With GGA-PBE, we obtain for orthorhombic lutetium scandium oxide (LuScO3) (space group No. 62) an E_f of -3.48 eV/atom.

Calculations on triclinic Co3Ni11Na3O28 (space group No. 1) (NSP calculation) with r²SCAN+rVV10 yield an E_f of -1.17 eV/atom.

With GGA-PBE, we obtain for tetragonal GaCo5Fe2 (space group No. 139) an E_f of -0.07 eV/atom.

Calculations on YNi2Be3 (space group P6/mmm) with r²SCAN yield an E_f of -0.33 eV/atom.